First-principles data

Task: estimate the DFT-r2SCAN result for Zn substituting for In in In2BP3 (I-4m2) (1 in 10) (remark: doubtful: the moment doesn't fit the electron count, so bands are partly filled on this k-mesh).
Answer: net spin magnetic moment per cell 0.849 μ_B and largest on-site spin moment 0.046 μ_B

Q: What does DFT-HSE06 give for an ordered Cd0.2Zn0.8S(100) slab (Imm2) (3.8 Å thick layer)?
A: The average nearest-neighbour interatomic distance is 2.279 Å, the distance between the top and bottom atomic planes of the slab is 2.578 Å and the separation of the closest pair of atoms is 2.255 Å.

Task: estimate the DFT-PBEsol result for Zr6RhAl2 (P-62m).
Answer: DOS near EF (about ±0.4 eV) 0.996 states/eV per atom

Task: estimate the DFT-r2SCAN result for a neutral vacancy on the P sublattice (next to 1 Ga and 3 In) in Ga4In2P3Sb3 (P3m1) (48-atom supercell).
Answer: average outward movement of the atoms coordinating the defect site -0.331 Å and maximum host-atom displacement 0.477 Å